hafnium(III) nitride [Fm-3m], substitutional Rh impurity at the N site, Δμi ≤ 0 and vacancy E_f ≥ 0 as the only bounds on the rich limits, no limits from other compounds by RPBE on r²SCAN geometries (remark: not checked against measurements) => solution energy (Hf-rich, Rh from bulk Rh) 2.74 eV, solution energy (N-rich, Rh from bulk Rh) 3.51 eV